When the reaction Mo(PhEt)2* + O* → Mo(cyclo[C(CHCH3)CHCHCHCHCH])(PhEt)* + OH* on Mo(110) precovered with 9.1 O per nm² (1.75 nm² cell, PhEt: ethylbenzene) is calculated with RPBE//rev-vdW-DF2 (remark: it binds differently on the clean surface; the clean surface's cell may differ in width), the energy of the transition state less that on the clean surface, both relative to the gas is 2.12 eV. We ran optB88-vdW//rev-vdW-DF2 on the reaction Rh(CH2CHCHCH2)(Cp)* → Rh(CH2CHCCH2)(Cp)* + H* on Rh(211) precovered with 11.2 H per nm² (slab cell with a surface area of 1.78 nm²) (remark: the same calculation in rev-vdW-DF2 missed its lab check on clean surfaces' barriers; it binds differently on the clean surface) and found that its energy of the transition state less that on the clean surface, both relative to the gas is 0.57 eV. When dissociation of adsorbed HF into F* and H* on Ru(0001) at a F precoverage of 9.8 nm⁻² (slab cell with a surface area of 1.02 nm²) is calculated with optB88-vdW//rev-vdW-DF2 (remark: the same calculation in rev-vdW-DF2 missed its lab check on clean surfaces' barriers; the barrier may be too high, as the path starts above the reactants' lowest state; the layer rearranges into a higher form than its reference, and a lower one may exist; it binds differently on the clean surface), the energy of the transition state less that on the clean surface, both relative to the gas is 0.71 eV.